At the HSE level, a (100) thin film of Ga2Rh2Y (about 8 Å thick, orientation given in the ordered crystal's axes, with germanium in place of the outermost gallium) shows a calculated band gap of 0.00 eV.

At the SCAN+rVV10 level, AlCu3Ag2 (space group P2/m) shows a calculated band gap of 0.00 eV.

According to r2SCAN+rVV10, Tl2Co3O8 (space group C2/m) has a calculated band gap of 0.00 eV.

According to vdW-DF2, a (11-20)-oriented surface of Al2CuNi2 (space group P3m1) (7.9 Å thin film) has a calculated band gap of 0.00 eV.